Calculated properties

Q: What does GFN1-xTB (tight binding) give for PbTe (P6₃/mmc) (ε_biax = +2.4% in the (11-20) plane)?
A: The strain energy is 10.54 meV per atom and the half-trace of the in-plane stress tensor (compression negative) is 2.458 GPa.